First-principles data

At the r2SCAN meta-GGA level, the intermetallic PtAg$_{3}$(110) surface in Pm$\bar{3}$m (terminated by PtAg over 2 Ag) shows an E$_{vac}$ − E$_{F}$ of 4.58 eV.
At the r2SCAN meta-GGA level, the DyLiO$_{12}$P$_{4}$(110) surface in C2/c (terminated by half a plane of P$_{2}$O$_{4}$ over O) shows a surface energy σ of 0.83 J/m².